DFT-r2SCAN gives Ca2Ag3In2 (space group No. 12) a formation energy of -0.3 eV per atom.

SevenNet-l3i5 (machine-learned potential) predicts that Ag2Ga2SSe3 (space group No. 5) has a formation energy of -0.5 eV per atom.

DFT-r2SCAN gives Cu2InGa5P4S4 (space group No. 121) a formation energy of -0.6 eV per atom.

PET-OMat-S (machine-learned potential) gives CsAuTe (space group No. 51) a formation energy of -0.7 eV per atom.

MACE-MPA-0 (machine-learned potential) gives Zr2Ta3Fe (space group R-3m) a formation energy of 0.0 eV per atom.

DFT-r2SCAN gives NbWGe2Si2 (space group No. 12) a formation energy of -0.2 eV per atom.

DFT-PBEsol predicts that MgHfPt2As2 (space group No. 122) has a formation energy of -0.8 eV per atom.

DFT-HSE06 gives InCu3O2 (space group Cmce) (remark: doubtful: it includes the strain energy of another functional's geometry) a formation energy of -0.5 eV per atom.

DFT-PBEsol predicts that TaTi2Si3 (space group P2/m) has a formation energy of -0.5 eV per atom.

DFT-HSE06 predicts that Ba6ZnIn3Ge4 (space group No. 5) (remark: doubtful: it includes the strain energy of another functional's geometry) has a formation energy of -0.6 eV per atom.

r2SCAN+rVV10 predicts that an atomically thin sheet of MgAu2F8 (space group No. 12) (1 layer) has a formation energy of -1.8 eV per atom.

DFT-r2SCAN predicts that Ag2SiTe3 (space group No. 36) has a formation energy of -0.1 eV per atom.